Simulation summary

GGA-PBEsol run on fcc zirconium finished: K0 = 96 GPa; vs observed: Zr (hcp, P63/mmc): bulk modulus 94.9 GPa
PET-MAD-S 1.6 (machine-learned potential) run on KNa2VO4 (space group I-42m) finished: K0 = 46 GPa
PET-OMAD-S (machine-learned potential) run on ZrV2C2 (space group R-3m) finished: K0 = 190 GPa
PET-OMAD-S+D3(BJ) (machine-learned potential) run on Sc2Bi2Sb2S9 (space group Cm) finished: K0 = 45 GPa
EAM (force field) run on Pd9Ni2Au (space group P4/mmm) finished: K0 = 183 GPa
PET-OMAD-S (machine-learned potential) run on Ga3Al2N4P (space group R3m) finished: K0 = 153 GPa
GGA-PBEsol run on Ni4Cu3 (space group I4/mmm) finished: K0 = 201 GPa
r2SCAN meta-GGA run on YRu2NiGa4 (space group R-3m), on the lattice of YCo2NiGa4 finished: K0 = 175 GPa
HSE06 hybrid DFT run on ZnAt2 (space group I-42d) finished: K0 = 6 GPa
PET-OMat-S (machine-learned potential) run on Pd3Cu3Sn2 (space group Pmmm) finished: K0 = 127 GPa
MACE-MPA-0 (machine-learned potential) run on PdCu2Al (space group P4/mmm) finished: K0 = 147 GPa
MACE-MPA-0 (machine-learned potential) run on IrPt2AgAl4 (space group Pmmm) finished: K0 = 186 GPa
optPBE-vdW run on K2LiBi (space group Cmcm) finished: K0 = 14 GPa
PET-OMat-S (machine-learned potential) run on Ti2CrCoPt2Al2 (space group Pmmm) finished: K0 = 172 GPa
MACE-MPA-0 (machine-learned potential) run on Zn2WO4 (space group C2/c) finished: K0 = 66 GPa
MACE-MPA-0 (machine-learned potential) run on Zr2FeSi2 (space group C2/m) finished: K0 = 144 GPa